Calculations on the reaction Rh(acac)(cod)* → Rh(cod)* + acac* on Rh(211) precovered with 11.2 H per nm² (1.78 nm² cell, acac: acetylacetonate, cod: 1,5-cyclooctadiene) with harmonic transition-state theory on optB88-vdW//rev-vdW-DF2 (remark: the same calculation in rev-vdW-DF2 missed its lab check on clean surfaces' barriers; only an estimate, as no saddle converged; may be too fast, as any rise to the separated fragments isn't counted) yield a log10 of the forward rate constant in s⁻¹ at 200 °C of 12.7, a log10 of the forward rate constant in s⁻¹ at 300 °C of 13.0 and a log10 of the forward rate constant in s⁻¹ at 400 °C of 13.1.
With harmonic transition-state theory on optB88-vdW//rev-vdW-DF2, we obtain for CH3OH* → CH3O* + H* on Ru(0001) at a DMBD precoverage of 1.3 nm⁻² (1.59 nm² cell, dmbd: 2,3-dimethylbutadiene) (remark: the same calculation in rev-vdW-DF2 missed its lab check on clean surfaces' barriers) a log10 of the forward rate constant in s⁻¹ at 200 °C of 8.5, a log10 of the forward rate constant in s⁻¹ at 300 °C of 9.2, a log10 of the forward rate constant in s⁻¹ at 400 °C of 9.8 and a log10 of the reverse rate constant in s⁻¹ at 300 °C, per site at unit coverages of 4.5.